1. rock-salt MgO, point defect P_{i}, in the lowest-energy configuration along its migration path: r2SCAN (remark: not checked against measurements) lowest principal value of the force dipole tensor at defect charge q = -1, Fermi level at the top of the valence band (positive when it dilates the crystal) 33.5 eV, middle principal elastic dipole moment at charge -1, Fermi level at VBM (sign convention: positive expands the crystal) 38.9 eV, maximum principal elastic dipole, charge -1, EF − E_VBM = 0 (positive for expansion) 38.9 eV
2. α-BeO, point defect v_{Be}, lowest-energy configuration for each charge state: DD-r2SCAN (remark: not checked against measurements) lowest principal value of the force dipole tensor at defect charge q = -2, Fermi level at the top of the valence band (positive when it dilates the crystal) -1.3 eV, middle principal elastic dipole moment at charge -2, Fermi level at VBM (sign convention: positive expands the crystal) 12.4 eV, maximum principal elastic dipole, charge -2, EF − E_VBM = 0 (positive for expansion) 12.4 eV
3. ferroelectric orthorhombic HfO2, point defect He_{i}, in the lowest-energy configuration along its migration path: PBEsol (remark: a rival form or path lies close; not checked against measurements) P_min (q = 0), lowest principal value of the elastic dipole tensor Pij (P > 0 for expansion) 4.1 eV, median of the three elastic dipole tensor eigenvalues for the defect with charge 0 (positive when the crystal tends to expand) 5.9 eV, maximum eigenvalue of the elastic dipole tensor Pij for q = 0 (positive = expansive) 7.7 eV
4. baddeleyite (ZrO2), N_{O}–Cl_{O} complex, lowest-energy configuration for each charge state: HSE06 (remark: the supercell may bias an open shell's anisotropy; unreliable, as a carrier is only weakly bound; not checked against measurements) lowest principal value of the force dipole tensor at defect charge q = -1, Fermi level at the top of the valence band (positive when it dilates the crystal) 1.1 eV, middle principal elastic dipole moment at charge -1, Fermi level at VBM (sign convention: positive expands the crystal) 9.8 eV, maximum principal elastic dipole, charge -1, EF − E_VBM = 0 (positive for expansion) 22.3 eV
5. wurtzite GaN (space group P63mc), interstitial O, in its lowest form at each charge: HSE06 (remark: the same atoms are lower as another defect; not checked against measurements) lowest principal value of the force dipole tensor at defect charge q = +1, Fermi level at the top of the valence band (positive when it dilates the crystal) 11.7 eV, middle principal elastic dipole moment at charge +1, Fermi level at VBM (sign convention: positive expands the crystal) 12.9 eV, maximum principal elastic dipole, charge +1, EF − E_VBM = 0 (positive for expansion) 21.5 eV
6. InGaZnO4 (space group P2/m), point defect Fe_{Ga}, cation-ordered supercell, global-minimum configuration found per charge state: DD-r2SCAN (remark: the supercell may bias an open shell's anisotropy; not checked against measurements) P_min (q = 0), lowest principal value of the elastic dipole tensor Pij (P > 0 for expansion) 1.6 eV, median of the three elastic dipole tensor eigenvalues for the defect with charge 0 (positive when the crystal tends to expand) 1.9 eV, maximum eigenvalue of the elastic dipole tensor Pij for q = 0 (positive = expansive) 2.4 eV
7. β-Ga2O3 (space group C2/m), point defect Li_{i}, lowest-energy configuration for each charge state: HSE06 (remark: not checked against measurements) lowest principal value of the force dipole tensor at defect charge q = +1, Fermi level at the top of the valence band (positive when it dilates the crystal) 0.9 eV, middle principal elastic dipole moment at charge +1, Fermi level at VBM (sign convention: positive expands the crystal) 4.7 eV, maximum principal elastic dipole, charge +1, EF − E_VBM = 0 (positive for expansion) 10.9 eV
8. Si-I, point defect W_{i}, lowest-energy configuration for each charge state: HSE06 lowest principal value of the force dipole tensor at defect charge q = +1, Fermi level at the top of the valence band (positive when it dilates the crystal) 2.7 eV, middle principal elastic dipole moment at charge +1, Fermi level at VBM (sign convention: positive expands the crystal) 2.7 eV, maximum principal elastic dipole, charge +1, EF − E_VBM = 0 (positive for expansion) 3.3 eV
9. 4H-SiC (space group P63mc), v_{C}–Cl_{C} complex, lowest-energy configuration for each charge state: r2SCAN (remark: not checked against measurements) lowest principal value of the force dipole tensor at defect charge q = +3, Fermi level at the top of the valence band (positive when it dilates the crystal) 4.9 eV, middle principal elastic dipole moment at charge +3, Fermi level at VBM (sign convention: positive expands the crystal) 12.9 eV, maximum principal elastic dipole, charge +3, EF − E_VBM = 0 (positive for expansion) 23.1 eV
10. zinc-blende AlAs, point defect P_{i}, in the lowest-energy configuration along its migration path: r2SCAN (remark: not checked against measurements) lowest principal value of the force dipole tensor at defect charge q = -1, Fermi level at the top of the valence band (positive when it dilates the crystal) 1.7 eV, middle principal elastic dipole moment at charge -1, Fermi level at VBM (sign convention: positive expands the crystal) 11.6 eV, maximum principal elastic dipole, charge -1, EF − E_VBM = 0 (positive for expansion) 14.9 eV
11. 2H-AlN, v_{N}–O_{N} complex, lowest-energy configuration for each charge state: r2SCAN (remark: not checked against measurements) P_min (q = 0), lowest principal value of the elastic dipole tensor Pij (P > 0 for expansion) -6.4 eV, median of the three elastic dipole tensor eigenvalues for the defect with charge 0 (positive when the crystal tends to expand) -3.6 eV, maximum eigenvalue of the elastic dipole tensor Pij for q = 0 (positive = expansive) 8.7 eV
12. cubic BAs (space group F-43m), vacancy of As next to a vacancy of B, in its lowest form at each charge: DD-r2SCAN (remark: not checked against measurements) lowest principal value of the force dipole tensor at defect charge q = +1, Fermi level at the top of the valence band (positive when it dilates the crystal) -0.2 eV, middle principal elastic dipole moment at charge +1, Fermi level at VBM (sign convention: positive expands the crystal) -0.2 eV, maximum principal elastic dipole, charge +1, EF − E_VBM = 0 (positive for expansion) 3.7 eV